monoclinic HfO<sub>2</sub>, pair made of titanium at the hafnium position and silicon at the hafnium position, charge 0, atom: O with 1 Si at 1.69 Å and 2 Hf at 2.31 to 2.37 Å, 1.7 Å from the defect
functional: HSE06 ΔSCF on r2SCAN geometries
remark: such values missed their lab check
O 1s binding energy shift with respect to the corresponding site in the pristine bulk: 0.17 eV
O 1s binding energy minus its site-averaged value in the defect-free lattice: 0.43 eV

the reaction Rh(CH2CHCH2)(CO)2* → Rh(CH2CHCH2)(CO)* + CO* on Si-terminated MnP-type RhSi(011) (axes b < a < c) precovered with 12.6 Si per nm², 1.58 nm² cell
functional: rev-vdW-DF2
remark: the barrier may be too high, as the path starts above the reactants' lowest state; the search may have missed a lower arrangement of the layer
TS Rh···O distance (bond cleavage): 2.54 angstrom
magnitude of the imaginary frequency at the transition state in the rigid-slab approximation: 123 cm^-1
Bader charge on the adsorbate in the transition state (net): -2.10 e
ZPE difference between transition state and initial state: -0.03 eV

adsorbed Ti monomer on compressively strained Ir(111) (1.5%, biaxial)
functional: RPBE
remark: the same calculation in r2SCAN+rVV10 missed its lab check on metal adatoms
atomic adsorption energy with respect to the isolated atom (negative means binding): -5.972 eV

zinc-blende CdTe in F-43m, vacancy of Cd next to interstitial H, charge +1, atom: Te with 3 Cd at 2.77 to 2.80 Å, 2.6 Å from the defect
functional: HSE06 ΔSCF on r2SCAN geometries
remark: such values missed their lab check, which had only other elements
ΔE<sub>B</sub>(Te 3d) relative to the perfect crystal: -0.25 eV

pseudomorphic Si0.5Ge0.5 on Si(001), Ge atom (bonded to 3 Si at 2.42 to 2.49 Å; 2.0 Å from the defect's centre; 0.8 Å into the Si0.5Ge0.5 from the interface) at a Si vacancy (charge -1; spin moment 1 μB; 2.1 Å into the Si0.5Ge0.5 from the interface) in a stack
functional: PBEsol ΔSCF on HSE06 geometries
remark: atoms' shifts narrowly missed their lab check; one small model of the interface
initial-state Ge 2p binding energy shift relative to the same atom in the defect-free structure: -0.60 eV
final-state contribution to the Ge 2p core-level shift relative to the same atom without the defect: -0.20 eV

initially bare Ge(100), with buckled dimers (p(2×2)), after adsorbing 9.4 I per nm², 1.28 nm² cell
functional: HSE06//r2SCAN+rVV10
remark: a rebuilt layer, which a real surface needn't reach; r2SCAN+rVV10 missed its lab check on level shifts
E<sub>VBM</sub> − E<sub>vac</sub> for the upper half of the slab: -6.33 eV
E<sub>LUMO</sub> − E<sub>vac</sub> for the upper half of the slab: -4.89 eV

monoclinic HfO<sub>2</sub>(010) film with W(110) top and bottom electrodes and 5.6 × 10¹⁴ cm⁻² of extra oxygen, W atom (bonded to 10 W at 2.59 to 3.18 Å, 1 Si at 2.68 Å and 1 Hf at 3.34 Å; bonded to the added Si; in the electrode's outer plane) at Si on Hf's site (2.0 Å into the monoclinic HfO2(010) from the electrode's outer plane) in a stack
functional: LAK ΔSCF on r2SCAN geometries
remark: atoms' shifts narrowly missed their lab check; one small model of the interface; includes a wider rearrangement of the stack
W 4f7/2 XPS peak position in binding energy (E<sub>F</sub> = 0, calibrated to one measured peak): 30.63 eV
W 4f core-level shift relative to the mean binding energy inside the defect-free electrode: -0.53 eV

I in place of one Si atom 2.3 Å below the Mo/Si-terminated tetragonal MoSi2(110) surface
functional: r2SCAN+rVV10 on rescaled rev-vdW-DF2 geometries
remark: the same calculation in rev-vdW-DF2 missed its lab check on pure metals
formation energy of substitutional I on the Si site relative to HI(g) − 1/2 H<sub>2</sub>(g) and Si(s): 4.49 eV
solute segregation energy (zero at the corresponding site 4.5 Å deep, negative where this site is more stable): -0.39 eV